DFT-r2SCAN gives a Zn atom (bonded to 4 O at 1.92 to 2.00 Å) in amorphous indium gallium zinc oxide with an atomic ratio of In:Ga:Zn = 1:1:4 (quenched sample no. 4, free of defects) (remark: such values missed their lab check; a learned potential made the glass) a ⁶⁷Zn quadrupole coupling C_Q (eQV_zz/h) of -14.2 MHz and an electric-field-gradient (EFG) asymmetry η of 0.66.
LAK on r2SCAN geometries gives a Ga atom (bonded to 4 O; 3.01 Å from the defect) at an O vacancy holding two H (charge 0; as two H on metals; the missing O was bonded to 2 In, 1 Ga and 1 Zn; nearest metals In at 2.0 Å, Ga at 2.3 Å, In at 2.5 Å, Zn at 2.5 Å and Zn at 3.4 Å) in amorphous InGaZnO4 of low density (4.75 g/cm³) (remark: such values missed their lab check; a learned potential made the glass) a ⁷¹Ga quadrupole coupling C_Q (eQV_zz/h) of -20.0 MHz.
ωB97M-V//ωB97X-D3(BJ) gives loss of Cl⁺ from gas-phase MoCl3⁺ leaving neutral MoCl2 (remark: not checked against measurements) an energy of dissociation at 0 K of 7.81 eV.
rev-vdW-DF2 gives solid Ga(C9H22N3Si)(Me)2 (C9H22N3Si has SMILES [CH2-][Si](C)(C)C1N(C)CN(C)CN1C) (molecular crystal, space group P21/c, Z = 4 in the primitive cell) a mean Ga-C bond length of 2.001 Å, a mean Ga-N bond length of 2.183 Å, a shortest intermolecular d(H···H) of 2.19 Å, a shortest intermolecular d(C···H) of 2.82 Å, a shortest intermolecular d(N···H) of 2.76 Å and a shortest intermolecular d(Ga···C) of 4.02 Å.